Relaxed structures from a DFT study of Ba on Mg's site in MgZn7Se8 (F-43m)

They can include metastable forms and reference structures, such as a clean host or a free molecule. Learned potentials proposed many of the starting structures, and made any amorphous part.

A periodic cell (BaMg3Se32Zn28), relaxed in r2SCAN:
64
Lattice="0 11.4043 0 -11.4043 0 0 0 0 11.4043" pbc="T T T"
Zn -8.457 2.901 0.027
Zn -2.904 2.9 0.01
Zn -11.378 5.678 0.007
Mg -5.669 5.696 0.009
Zn -8.453 8.45 0.01
Zn -2.886 8.477 0.02
Zn -5.678 11.378 0.01
Se -4.254 1.41 1.435
Se -1.397 4.251 1.433
Se -9.946 7.105 1.433
Se -7.104 9.955 1.435
Se -7.083 4.279 1.487
Se -4.252 7.107 1.489
Se -9.671 1.684 1.73
Se -1.637 9.724 1.672
Zn -5.672 2.839 2.867
Zn -11.377 2.897 2.938
Zn -8.52 5.685 2.87
Zn -2.828 5.674 2.862
Zn -11.377 8.479 2.905
Zn -5.68 8.524 2.868
Zn -8.459 11.378 2.937
Zn -2.888 11.377 2.918
Se -1.401 1.406 4.284
Se -7.092 1.465 4.294
Se -9.897 4.27 4.298
Se -4.244 4.259 4.282
Se -7.096 7.107 4.284
Se -1.452 7.115 4.273
Se -4.252 9.903 4.286
Se -9.947 9.952 4.284
Zn -8.522 2.835 5.721
Zn -2.826 2.835 5.71
Mg -11.38 5.701 5.686
Zn -5.672 5.676 5.708
Zn -8.52 8.521 5.707
Zn -2.828 8.523 5.713
Zn -11.378 11.377 5.709
Mg -5.671 11.385 5.69
Se -9.95 1.403 7.138
Se -4.27 1.458 7.112
Se -7.096 4.256 7.133
Se -1.445 4.285 7.106
Se -9.897 7.089 7.116
Se -4.246 7.107 7.128
Se -7.078 9.905 7.109
Se -1.397 9.953 7.139
Zn -11.382 2.908 8.478
Zn -11.376 8.447 8.491
Zn -5.671 8.522 8.55
Zn -8.449 11.368 8.486
Zn -2.906 11.378 8.486
Zn -5.682 2.828 8.559
Zn -8.523 5.669 8.553
Zn -2.828 5.681 8.553
Se -1.715 1.716 9.673
Se -9.654 9.649 9.691
Se -4.268 4.276 9.932
Se -7.086 7.091 9.925
Se -7.11 1.407 9.987
Se -9.949 4.249 9.984
Se -1.403 7.108 9.984
Se -4.251 9.954 9.981
Ba -11.339 0.04 11.326

A periodic cell (BaMg7Se64Zn56), relaxed in r2SCAN:
128
Lattice="-11.4043 0 11.4043 0 11.4043 11.4043 -11.4043 11.4043 0" pbc="T T T"
Zn -2.932 2.932 -0.001
Mg -5.704 5.702 0.039
Zn -8.479 8.479 0.003
Zn -2.913 0.006 2.911
Zn -5.71 2.857 2.856
Zn -0.006 2.924 2.922
Zn -8.554 5.703 2.853
Zn -2.857 5.709 2.855
Zn -11.411 8.504 2.906
Zn -5.701 8.553 2.853
Zn -8.487 11.406 2.923
Se -4.28 4.278 4.278
Se -7.13 7.128 4.277
Se -9.977 9.976 4.278
Se -12.838 12.837 4.28
Mg -5.692 0.034 5.691
Zn -8.553 2.854 5.702
Zn -2.859 2.858 5.709
Mg -11.37 5.714 5.687
Zn -5.705 5.705 5.703
Mg -0.039 5.697 5.7
Zn -14.258 8.554 5.704
Zn -8.554 8.553 5.705
Zn -2.854 8.553 5.7
Zn -11.406 11.41 5.703
Mg -5.708 11.365 5.696
Se -7.13 4.276 7.129
Se -4.279 7.128 7.129
Se -12.831 9.98 7.127
Se -9.979 12.833 7.126
Se -9.941 7.167 7.167
Se -7.17 9.939 7.168
Se -15.646 12.87 7.169
Se -12.873 15.643 7.171
Zn -14.262 5.715 8.545
Zn -0.003 8.479 8.478
Zn -5.705 2.854 8.554
Zn -8.554 5.707 8.552
Zn -2.856 5.704 8.554
Zn -11.407 8.559 8.553
Zn -5.707 8.553 8.553
Zn -14.255 11.407 8.555
Zn -8.557 11.411 8.554
Zn -11.404 14.256 8.556
Se -7.168 7.167 9.94
Se -9.946 9.947 9.944
Se -12.862 12.862 9.947
Se -15.643 15.64 9.939
Se -9.98 4.274 9.976
Se -12.832 7.129 9.977
Se -15.683 9.979 9.977
Se -4.278 9.978 9.975
Se -18.542 12.833 9.979
Se -7.128 12.833 9.976
Se -9.979 15.684 9.976
Se -12.836 18.537 9.978
Ba -11.366 0.034 11.331
Zn -8.488 2.929 11.418
Zn -11.407 5.707 11.404
Mg -5.694 5.71 11.37
Zn -2.911 8.505 11.413
Zn -14.256 8.559 11.401
Zn -8.556 8.559 11.405
Zn -17.108 11.408 11.403
Mg -11.405 11.403 11.403
Zn -5.705 11.41 11.403
Zn -14.253 14.256 11.405
Zn -8.558 14.257 11.4
Zn -11.405 17.11 11.402
Se -12.838 4.278 12.834
Se -9.98 7.13 12.829
Se -18.534 9.975 12.834
Se -7.129 9.981 12.829
Se -15.683 12.831 12.829
Se -4.28 12.838 12.834
Se -12.83 15.683 12.828
Se -9.977 18.534 12.834
Se -15.643 7.168 12.87
Se -12.864 9.947 12.862
Se -9.948 12.863 12.859
Se -7.171 15.642 12.871
Se -18.512 15.706 12.875
Se -15.689 18.528 12.873
Se -21.109 13.111 13.117
Se -13.073 21.154 13.073
Zn -8.551 5.715 14.259
Zn -11.405 8.558 14.254
Zn -5.71 8.555 14.256
Zn -14.255 11.41 14.252
Zn -8.557 11.407 14.252
Zn -17.103 14.263 14.258
Zn -11.407 14.256 14.25
Zn -14.259 17.107 14.255
Se -12.871 7.168 15.643
Se -15.641 9.938 15.64
Se -7.17 12.869 15.643
Se -9.939 15.64 15.64
Se -9.98 9.98 15.68
Se -12.83 12.831 15.68
Se -18.516 12.877 15.696
Se -21.338 15.7 15.695
Se -15.681 15.685 15.676
Se -18.531 18.535 15.678
Se -12.875 18.53 15.683
Se -15.688 21.339 15.684
Zn -8.551 8.551 17.097
Zn -11.405 11.408 17.105
Zn -19.954 14.263 17.108
Zn -14.262 14.264 17.096
Zn -17.107 17.111 17.102
Se -12.835 9.977 18.534
Se -9.979 12.832 18.539
Se -15.707 12.879 18.502
Se -18.533 15.684 18.527
Se -12.879 15.712 18.5
Se -21.34 18.511 18.506
Se -15.681 18.536 18.526
Se -18.507 21.339 18.503
Zn -14.338 11.412 19.88
Zn -17.113 14.265 19.948
Zn -11.418 14.34 19.879
Zn -19.953 17.106 19.95
Zn -19.881 22.802 19.88
Zn -17.102 19.955 19.951
Se -13.139 13.135 21.083
Se -21.085 21.079 21.085
Se -15.705 15.707 21.332
Se -18.51 18.512 21.337

A periodic cell (BaMg3Se32Zn28), relaxed in r2SCAN with forces of up to 0.28 eV/Å left:
64
Lattice="0 11.4043 0 -11.4043 0 0 0 0 11.4043" pbc="T T T"
Ba -11.115 11.213 0.09
Se -4.275 1.441 1.396
Se -7.092 4.314 1.445
Se -1.419 4.297 1.393
Se -9.97 7.155 1.386
Se -7.144 9.99 1.379
Se -4.284 7.13 1.45
Se -9.641 1.797 1.731
Se -1.738 9.703 1.685
Zn -5.689 2.875 2.821
Zn -8.536 5.727 2.818
Zn -2.859 5.705 2.819
Zn -5.714 8.562 2.821
Zn -8.46 0.037 2.913
Zn -2.92 0.025 2.888
Zn -0.01 2.954 2.9
Zn -0.033 8.482 2.895
Se -1.412 1.437 4.245
Se -4.256 4.28 4.247
Se -7.109 7.132 4.242
Se -4.27 9.925 4.244
Se -9.963 9.978 4.227
Se -7.075 1.494 4.276
Se -9.905 4.308 4.256
Se -1.474 7.1 4.268
Zn -11.382 -0.001 5.667
Mg -5.631 0.022 5.68
Zn -8.532 2.871 5.673
Zn -2.838 2.861 5.669
Zn -5.68 5.705 5.667
Mg -0.004 5.67 5.686
Zn -8.528 8.551 5.664
Zn -2.848 8.55 5.672
Se -9.959 1.438 7.09
Se -4.225 1.483 7.129
Se -1.457 4.247 7.128
Se -7.098 4.279 7.091
Se -9.907 7.094 7.056
Se -4.252 7.122 7.094
Se -7.063 9.93 7.051
Se -1.411 9.98 7.091
Zn -8.442 0.013 8.406
Zn -0.003 8.452 8.424
Zn -2.865 0.005 8.506
Zn -11.399 2.88 8.509
Zn -5.69 2.858 8.519
Zn -8.526 5.696 8.509
Zn -2.835 5.703 8.519
Zn -5.676 8.548 8.51
Se -9.583 9.597 9.525
Se -1.564 1.573 9.808
Se -7.12 1.43 9.942
Se -4.224 4.245 9.892
Se -9.953 4.289 9.941
Se -7.055 7.078 9.883
Se -1.414 7.132 9.948
Se -4.267 9.975 9.947
Zn -8.443 8.443 11.333
Zn -5.687 -0.001 11.373
Zn -8.459 2.949 11.37
Zn -2.864 2.878 11.374
Zn -11.382 5.704 11.372
Mg -5.636 5.672 11.364
Zn -2.915 8.486 11.373

A periodic cell (BaMg7Se64Zn56), relaxed in r2SCAN:
128
Lattice="-11.4043 0 11.4043 0 11.4043 11.4043 -11.4043 11.4043 0" pbc="T T T"
Zn -2.871 2.873 0.007
Mg -5.666 5.662 0.031
Ba -11.159 11.209 0.123
Zn -5.721 8.563 2.845
Zn -2.935 0.02 2.922
Zn -5.722 2.868 2.856
Zn -0.019 2.947 2.93
Zn -2.869 5.723 2.856
Se -4.29 4.288 4.278
Se -7.143 7.137 4.271
Se -9.994 9.988 4.254
Se -12.845 12.845 4.28
Mg -5.693 0.044 5.685
Zn -2.869 2.866 5.709
Mg -11.38 5.675 5.726
Zn -5.715 5.714 5.701
Mg -0.052 5.696 5.69
Zn -8.569 8.565 5.693
Zn -2.865 8.561 5.695
Zn -11.414 11.415 5.702
Mg -5.673 11.376 5.733
Se -7.139 4.285 7.126
Se -4.289 7.135 7.125
Se -12.835 9.983 7.126
Se -9.984 12.834 7.125
Se -9.95 7.175 7.16
Se -7.18 9.945 7.159
Se -15.649 12.875 7.169
Se -12.879 15.644 7.169
Zn -11.418 2.874 8.545
Zn -5.71 2.862 8.547
Zn -8.562 5.718 8.548
Zn -2.864 5.707 8.546
Zn -5.719 8.561 8.548
Zn -2.87 11.415 8.543
Zn -14.252 5.701 8.555
Zn -11.413 8.563 8.555
Zn -14.259 11.409 8.553
Zn -8.562 11.413 8.555
Zn -11.408 14.258 8.554
Zn -5.698 14.254 8.555
Se -7.175 7.173 9.938
Se -9.95 9.949 9.945
Se -12.865 12.862 9.946
Se -15.645 15.642 9.934
Se -9.979 4.289 9.977
Se -12.833 7.133 9.981
Se -15.686 9.982 9.976
Se -4.291 9.977 9.974
Se -18.546 12.838 9.973
Se -7.133 12.831 9.98
Se -9.983 15.683 9.975
Se -12.841 18.537 9.97
Zn -8.48 2.955 11.406
Zn -11.409 5.713 11.411
Mg -5.702 5.709 11.36
Zn -2.943 8.487 11.396
Zn -14.259 8.562 11.402
Zn -8.561 8.562 11.409
Zn -17.113 11.41 11.398
Mg -11.408 11.405 11.403
Zn -5.71 11.41 11.41
Zn -14.257 14.256 11.402
Zn -8.562 14.257 11.401
Zn -11.411 17.11 11.397
Se -12.844 4.294 12.843
Se -9.98 7.132 12.834
Se -18.562 9.987 12.82
Se -7.132 9.979 12.833
Se -15.686 12.83 12.825
Se -4.294 12.843 12.841
Se -12.833 15.682 12.824
Se -9.993 18.558 12.819
Se -15.656 7.177 12.867
Se -12.866 9.948 12.86
Se -9.95 12.862 12.859
Se -18.501 15.712 12.881
Se -7.181 15.652 12.868
Se -15.701 18.511 12.876
Se -21.081 13.184 13.146
Se -13.158 21.112 13.108
Zn -14.257 11.411 14.249
Zn -11.411 14.255 14.248
Zn -8.568 17.124 14.25
Zn -8.549 5.714 14.261
Zn -11.406 8.561 14.253
Zn -5.709 8.551 14.258
Zn -19.88 11.448 14.343
Zn -8.559 11.407 14.253
Zn -17.097 14.266 14.261
Zn -14.265 17.099 14.257
Zn -11.458 19.89 14.329
Se -12.879 7.176 15.64
Se -15.653 9.943 15.633
Se -7.176 12.876 15.641
Se -9.947 15.648 15.633
Se -9.977 9.976 15.68
Se -12.83 12.827 15.677
Se -18.49 12.881 15.723
Se -21.333 15.705 15.705
Se -15.672 15.674 15.69
Se -18.524 18.527 15.682
Se -12.881 18.496 15.713
Se -15.694 21.333 15.695
Zn -11.404 11.404 17.102
Zn -19.952 14.267 17.114
Zn -14.253 14.254 17.109
Zn -8.561 14.267 17.1
Zn -17.102 17.104 17.107
Zn -19.95 19.95 17.097
Zn -14.262 19.954 17.114
Se -12.839 9.974 18.526
Se -9.979 12.837 18.528
Se -18.518 15.671 18.536
Se -21.334 18.489 18.491
Se -15.671 18.518 18.534
Se -18.489 21.332 18.491
Se -15.653 12.866 18.559
Se -12.867 15.655 18.557
Zn -11.417 8.46 19.848
Zn -8.464 11.411 19.849
Zn -19.95 17.096 19.945
Zn -17.093 19.949 19.946
Se -21.036 21.028 20.99
Se -12.957 12.956 21.272
Se -15.649 15.65 21.345
Se -18.478 18.477 21.33
Zn -19.865 19.861 22.766

A periodic cell (BaMg3Se32Zn28, charge +2), relaxed in HSE06:
64
Lattice="0 11.4043 0 -11.4043 0 0 0 0 11.4043" pbc="T T T"
Zn -5.607 0.035 0.028
Zn -2.947 2.933 0.042
Zn -11.305 5.723 0.011
Mg -5.843 5.668 0.006
Zn -3.056 8.508 0.247
Zn -8.253 8.479 0.325
Se -9.735 0.724 0.718
Se -1.429 4.343 1.396
Se -4.277 1.493 1.491
Se -7.269 4.178 1.455
Se -4.36 7.012 1.547
Se -9.983 7.197 1.465
Se -6.811 9.939 1.601
Se -1.628 9.866 1.677
Zn -8.48 11.295 2.738
Zn -8.565 5.722 2.829
Zn -2.944 0.039 2.929
Zn -5.755 2.878 2.881
Zn -2.852 5.692 2.912
Zn -0.057 8.544 2.944
Zn -0.356 3.109 3.116
Zn -5.581 8.466 3.069
Se -7.272 1.457 4.178
Se -9.919 4.179 4.178
Se -9.968 10.01 4.241
Se -1.434 1.392 4.346
Se -4.31 4.289 4.29
Se -7.176 7.114 4.325
Se -1.462 7.126 4.33
Se -4.243 9.979 4.383
Mg -11.319 5.652 5.645
Zn -11.307 0.003 5.724
Mg -5.84 0.01 5.663
Zn -8.566 2.828 5.726
Zn -2.851 2.911 5.7
Zn -5.718 5.72 5.722
Zn -2.875 8.549 5.733
Zn -8.563 8.626 5.679
Se -4.358 1.545 7.015
Se -7.177 4.327 7.112
Se -1.459 4.335 7.124
Se -9.902 7.137 7.131
Se -1.451 10.048 7.148
Se -9.989 1.466 7.196
Se -4.299 7.157 7.154
Se -7.192 9.959 7.213
Zn -0.49 8.001 8.01
Zn -3.059 0.244 8.515
Zn -8.255 0.325 8.476
Zn -0.06 2.943 8.547
Zn -5.583 3.067 8.464
Zn -2.879 5.727 8.549
Zn -8.566 5.678 8.625
Zn -5.678 8.592 8.591
Se -6.814 1.606 9.931
Se -1.63 1.68 9.871
Se -9.972 4.245 10.007
Se -4.249 4.382 9.979
Se -7.194 7.219 9.954
Se -4.207 9.998 9.996
Se -1.457 7.144 10.053
Ba -0.578 10.333 10.329
Se -9.017 10.521 10.519
Zn -8.477 2.741 11.293

A periodic cell (BaMg3Se32Zn28, charge +1, net moment 1 μB), relaxed in HSE06 with forces of up to 0.16 eV/Å left:
64
Lattice="0 11.4043 0 -11.4043 0 0 0 0 11.4043" pbc="T T T"
Zn -8.368 2.941 0.049
Zn -0.009 5.662 0.009
Zn -8.578 8.499 0.008
Zn -2.799 8.561 0.012
Zn -5.715 11.368 0.009
Se -4.278 1.388 1.419
Se -1.396 4.144 1.394
Se -9.987 7.077 1.431
Se -7.104 9.905 1.429
Se -1.396 9.979 1.397
Se -7.045 4.337 1.5
Se -4.174 7.154 1.458
Se -9.459 1.741 1.943
Zn -2.822 5.641 2.822
Zn -0.009 8.562 2.8
Zn -2.818 11.334 2.818
Zn -5.664 2.834 2.86
Zn -8.537 5.711 2.878
Zn -5.662 8.495 2.855
Zn -11.374 2.9 3.018
Zn -8.409 11.218 3.009
Se -1.458 7.155 4.172
Se -4.222 9.92 4.221
Se -1.42 1.388 4.278
Se -7.092 1.469 4.317
Se -9.907 4.305 4.339
Se -4.264 4.272 4.262
Se -7.111 7.122 4.291
Se -9.984 9.915 4.317
Zn -2.861 2.836 5.663
Zn -5.706 5.676 5.704
Mg -11.401 5.803 5.673
Zn -8.552 8.494 5.741
Zn -2.855 8.495 5.661
Mg -5.688 11.31 5.689
Zn -0.009 11.369 5.716
Zn -8.554 2.825 5.75
Se -1.502 4.341 7.042
Se -4.316 1.47 7.093
Se -7.138 4.263 7.137
Se -4.293 7.122 7.109
Se -1.428 9.905 7.104
Se -9.995 1.389 7.151
Se -9.94 7.12 7.202
Se -7.155 9.917 7.155
Zn -0.05 2.946 8.364
Zn -3.008 11.215 8.41
Zn -2.88 5.714 8.536
Zn -5.752 2.826 8.553
Zn -8.582 5.628 8.581
Zn -5.741 8.494 8.552
Zn -0.008 8.498 8.578
Zn -8.563 11.31 8.563
Se -1.951 1.748 9.452
Se -4.343 4.308 9.905
Se -7.204 7.12 9.939
Se -9.938 9.86 9.937
Se -7.151 1.388 9.993
Se -10.015 4.155 10.014
Se -1.431 7.077 9.987
Se -4.316 9.913 9.985
Ba -11.3 0.837 11.298
Zn -3.022 2.903 11.373
Mg -5.677 5.804 11.403

A periodic cell (BaMg3Se32Zn28), relaxed in HSE06:
64
Lattice="0 11.4043 0 -11.4043 0 0 0 0 11.4043" pbc="T T T"
Zn -2.98 2.919 0.04
Zn -0.018 5.679 0.018
Mg -5.635 5.77 0.035
Zn -8.487 8.426 0.039
Zn -2.786 8.62 0.017
Zn -5.728 11.388 0.018
Zn -8.451 2.955 0.108
Se -1.35 10.057 1.35
Se -4.31 1.418 1.446
Se -1.446 4.255 1.445
Se -9.988 7.096 1.446
Se -7.152 9.961 1.445
Se -7.064 4.343 1.507
Se -4.187 7.22 1.459
Se -9.667 1.739 1.844
Zn -0.017 8.62 2.786
Zn -2.786 11.39 2.785
Zn -5.707 2.845 2.895
Zn -8.561 5.7 2.895
Zn -2.858 5.716 2.857
Zn -5.691 8.549 2.857
Zn -0.04 2.919 2.979
Zn -8.487 11.366 2.98
Se -1.46 7.219 4.187
Se -4.187 9.947 4.186
Se -1.446 1.418 4.31
Se -7.118 1.468 4.333
Se -9.938 4.288 4.332
Se -4.277 4.295 4.277
Se -7.111 7.129 4.277
Se -9.989 9.96 4.31
Mg -0.036 5.77 5.635
Mg -5.635 11.372 5.635
Zn -2.895 2.845 5.707
Zn -5.716 5.69 5.715
Zn -8.561 8.511 5.706
Zn -2.857 8.549 5.69
Zn -0.018 11.388 5.728
Zn -8.576 2.831 5.755
Se -4.333 1.468 7.118
Se -7.142 4.265 7.141
Se -1.507 4.342 7.064
Se -9.939 7.073 7.117
Se -4.277 7.129 7.111
Se -7.062 9.898 7.062
Se -10.009 1.396 7.195
Se -1.446 9.961 7.151
Zn -8.449 11.298 8.449
Zn -0.108 2.955 8.452
Zn -0.04 8.426 8.486
Zn -2.98 11.366 8.487
Zn -5.756 2.831 8.576
Zn -8.576 5.651 8.575
Zn -2.895 5.7 8.561
Zn -5.706 8.511 8.561
Se -1.844 1.738 9.668
Se -9.665 9.561 9.665
Se -4.332 4.288 9.938
Se -7.117 7.073 9.938
Se -7.195 1.397 10.009
Se -10.01 4.211 10.01
Se -1.447 7.096 9.988
Se -4.31 9.96 9.989
Ba -10.935 0.46 10.936

A periodic cell (BaMg3Se32Zn28, charge +1, net moment 1 μB), relaxed in HSE06 with forces of up to 0.21 eV/Å left:
64
Lattice="0 11.4043 0 -11.4043 0 0 0 0 11.4043" pbc="T T T"
Zn -8.447 3.059 0.045
Zn -0.03 5.696 0.005
Zn -2.824 8.625 0.006
Zn -5.737 11.402 0.007
Se -4.315 1.422 1.423
Se -1.495 4.307 1.423
Se -10.009 7.13 1.417
Se -4.239 7.246 1.448
Se -7.26 10.018 1.389
Se -1.391 10.033 1.372
Se -7.047 4.373 1.495
Se -9.647 1.966 1.952
Zn -2.905 5.752 2.847
Zn -5.757 8.589 2.816
Zn -0.063 8.598 2.807
Zn -2.824 11.397 2.782
Zn -5.677 2.872 2.87
Zn -8.557 5.748 2.855
Zn -8.491 0.035 3.025
Zn -0.188 3.003 3.008
Se -1.474 7.191 4.212
Se -4.24 9.957 4.161
Se -1.487 1.425 4.314
Se -7.084 1.506 4.338
Se -9.923 4.314 4.31
Se -4.275 4.302 4.285
Se -7.123 7.148 4.26
Se -10.009 9.99 4.275
Mg -5.588 0.008 5.669
Zn -2.907 2.858 5.738
Zn -5.719 5.706 5.702
Mg -0.086 5.723 5.678
Zn -8.562 8.552 5.66
Zn -2.904 8.556 5.653
Zn -0.03 11.401 5.712
Zn -8.57 2.853 5.752
Se -7.053 9.91 7.037
Se -10.009 1.414 7.148
Se -7.134 4.273 7.134
Se -1.478 4.256 7.147
Se -9.929 7.094 7.088
Se -4.275 7.121 7.106
Se -1.495 9.981 7.097
Se -4.276 1.467 7.203
Zn -0.186 8.396 8.401
Zn -8.452 11.355 8.357
Zn -2.905 5.666 8.548
Zn -5.681 8.535 8.535
Zn -2.889 0.001 8.581
Zn -5.771 2.827 8.578
Zn -0.091 2.843 8.559
Zn -8.573 5.656 8.551
Se -9.662 9.466 9.454
Se -4.276 4.202 9.937
Se -7.09 7.07 9.901
Se -7.249 1.395 10.013
Se -1.508 1.452 9.95
Se -10.011 4.258 9.991
Se -1.487 7.092 9.981
Se -4.318 9.983 9.984
Ba -10.573 0.131 11.291
Zn -2.888 2.823 11.4
Mg -5.586 5.742 11.393
Zn -8.498 8.386 11.369

A periodic cell (BaMg3Se32Zn28, charge +2), relaxed in DD-RSH-CAM with forces of up to 0.11 eV/Å left:
64
Lattice="0 11.4043 0 -11.4043 0 0 0 0 11.4043" pbc="T T T"
Zn -5.608 0.032 0.025
Zn -2.949 2.933 0.046
Zn -11.305 5.726 0.01
Mg -5.85 5.665 0.005
Zn -3.063 8.496 0.246
Zn -8.247 8.477 0.334
Se -9.761 0.707 0.701
Se -7.27 4.182 1.449
Se -1.423 4.343 1.392
Se -4.281 1.495 1.494
Se -4.373 6.995 1.543
Se -9.988 7.203 1.465
Se -6.805 9.945 1.609
Se -1.632 9.866 1.673
Zn -8.489 11.299 2.735
Zn -8.566 5.724 2.827
Zn -2.945 0.043 2.929
Zn -5.758 2.881 2.883
Zn -2.846 5.692 2.912
Zn -0.06 8.546 2.946
Zn -0.336 3.087 3.094
Zn -5.575 8.462 3.075
Se -7.274 1.452 4.182
Se -9.919 4.179 4.178
Se -9.969 10.011 4.241
Se -1.428 1.388 4.346
Se -4.306 4.289 4.291
Se -7.18 7.112 4.327
Se -1.453 7.122 4.345
Se -4.248 9.991 4.392
Mg -11.308 5.648 5.639
Zn -11.307 0.002 5.727
Mg -5.847 0.009 5.658
Zn -8.569 2.827 5.728
Zn -2.844 2.911 5.7
Zn -5.715 5.72 5.722
Zn -8.559 8.629 5.681
Zn -2.874 8.559 5.734
Se -4.371 1.54 6.997
Se -7.18 4.327 7.112
Se -1.448 4.351 7.119
Se -9.9 7.127 7.121
Se -9.994 1.464 7.203
Se -4.295 7.157 7.156
Se -7.185 9.965 7.21
Se -1.448 10.055 7.159
Zn -0.497 7.986 7.995
Zn -3.065 0.244 8.502
Zn -8.248 0.334 8.475
Zn -0.064 2.945 8.549
Zn -5.576 3.074 8.46
Zn -8.563 5.681 8.627
Zn -2.877 5.73 8.559
Zn -5.674 8.596 8.594
Se -6.807 1.613 9.938
Se -1.635 1.675 9.872
Se -9.974 4.245 10.009
Se -4.254 4.392 9.991
Se -7.188 7.216 9.959
Se -4.196 9.999 9.996
Se -1.453 7.154 10.06
Ba -0.58 10.333 10.329
Se -9.016 10.519 10.518
Zn -8.487 2.738 11.296

A periodic cell (BaMg3Se32Zn28, charge +1, net moment 1 μB), relaxed in DD-RSH-CAM with forces of up to 0.17 eV/Å left:
64
Lattice="0 11.4043 0 -11.4043 0 0 0 0 11.4043" pbc="T T T"
Zn -0.009 5.657 0.008
Zn -8.593 8.518 0.001
Zn -2.782 8.571 0.01
Zn -5.715 11.363 0.007
Zn -8.349 2.947 0.051
Se -4.281 1.381 1.423
Se -1.388 4.117 1.387
Se -9.989 7.076 1.425
Se -7.101 9.895 1.424
Se -1.369 10.013 1.369
Se -7.03 4.354 1.494
Se -4.161 7.152 1.451
Se -9.442 1.734 1.96
Zn -2.815 5.627 2.815
Zn -0.009 8.572 2.781
Zn -2.814 11.328 2.814
Zn -5.667 2.833 2.86
Zn -8.539 5.715 2.874
Zn -5.655 8.489 2.852
Zn -11.374 2.906 3.04
Zn -8.395 11.192 3.022
Se -1.451 7.152 4.159
Se -4.225 9.925 4.225
Se -1.423 1.381 4.281
Se -7.089 1.458 4.323
Se -4.264 4.271 4.263
Se -7.109 7.122 4.29
Se -9.989 9.902 4.32
Se -9.913 4.321 4.354
Zn -2.86 2.834 5.665
Zn -5.705 5.678 5.704
Mg -11.401 5.823 5.673
Zn -8.552 8.487 5.747
Zn -2.852 8.488 5.654
Mg -5.686 11.311 5.687
Zn -0.008 11.363 5.714
Zn -8.558 2.822 5.752
Se -1.495 4.356 7.027
Se -4.322 1.46 7.09
Se -7.139 4.26 7.138
Se -4.292 7.122 7.109
Se -7.149 9.924 7.149
Se -1.424 9.895 7.1
Se -9.995 1.381 7.151
Se -9.945 7.119 7.215
Zn -0.051 2.95 8.346
Zn -3.022 11.189 8.395
Zn -2.875 5.716 8.539
Zn -5.755 2.824 8.557
Zn -8.587 5.615 8.586
Zn -5.748 8.487 8.552
Zn 0 8.517 8.593
Zn -8.566 11.305 8.565
Se -1.967 1.739 9.436
Se -4.357 4.324 9.912
Se -7.217 7.119 9.945
Se -7.151 1.381 9.994
Se -10.023 4.129 10.021
Se -1.426 7.077 9.989
Se -9.975 9.914 9.974
Se -4.32 9.902 9.989
Ba -11.303 0.865 11.299
Zn -3.044 2.909 11.374
Mg -5.676 5.823 11.402

A periodic cell (BaMg3Se32Zn28), relaxed in DD-RSH-CAM:
64
Lattice="0 11.4043 0 -11.4043 0 0 0 0 11.4043" pbc="T T T"
Zn -2.983 2.921 0.04
Zn -0.019 5.676 0.018
Mg -5.631 5.773 0.035
Zn -8.485 8.423 0.04
Zn -2.784 8.623 0.017
Zn -5.731 11.388 0.018
Zn -8.443 2.964 0.112
Se -1.338 10.068 1.338
Se -4.313 1.416 1.447
Se -1.447 4.252 1.446
Se -9.991 7.094 1.447
Se -7.155 9.96 1.446
Se -7.05 4.356 1.506
Se -4.19 7.217 1.454
Se -9.665 1.741 1.845
Zn -0.017 8.623 2.784
Zn -2.783 11.39 2.783
Zn -5.708 2.844 2.896
Zn -8.562 5.699 2.896
Zn -2.857 5.717 2.857
Zn -5.689 8.55 2.857
Zn -0.041 2.921 2.982
Zn -8.486 11.365 2.983
Se -1.454 7.217 4.19
Se -4.189 9.953 4.189
Se -1.447 1.416 4.312
Se -7.114 1.462 4.341
Se -9.944 4.293 4.341
Se -4.277 4.295 4.277
Se -7.111 7.129 4.277
Se -9.991 9.959 4.313
Mg -0.035 5.773 5.631
Mg -5.632 11.372 5.631
Zn -2.896 2.844 5.708
Zn -5.718 5.689 5.717
Zn -8.562 8.51 5.708
Zn -2.857 8.55 5.689
Zn -0.019 11.388 5.731
Zn -8.58 2.827 5.758
Se -7.049 9.9 7.049
Se -4.341 1.463 7.114
Se -7.144 4.262 7.144
Se -1.506 4.355 7.051
Se -9.944 7.064 7.112
Se -4.277 7.129 7.111
Se -10.013 1.393 7.205
Se -1.446 9.96 7.154
Zn -0.112 2.964 8.443
Zn -8.441 11.294 8.44
Zn -0.04 8.423 8.485
Zn -2.984 11.365 8.486
Zn -5.759 2.827 8.58
Zn -8.58 5.647 8.579
Zn -2.896 5.699 8.562
Zn -5.708 8.51 8.562
Se -1.845 1.74 9.665
Se -9.663 9.56 9.662
Se -4.341 4.293 9.943
Se -7.113 7.064 9.944
Se -7.206 1.393 10.012
Se -10.013 4.201 10.013
Se -1.447 7.094 9.991
Se -4.313 9.959 9.991
Ba -10.924 0.471 10.925
